Computed values

With PBEsol, we obtain for ZrRuPdSi2 (I-4m2) a bulk modulus of 196 GPa.
Calculations on Hf2WAl3 (R-3m) with HSE06 yield a bulk modulus of 154 GPa.
With MACE-MPA-0 (machine-learned potential), we obtain for ZrPd2Ga (P63/mmc) a bulk modulus of 143 GPa.
With PET-OMAD-S (machine-learned potential), we obtain for In3AlAs4 (I-42m) a bulk modulus of 56 GPa.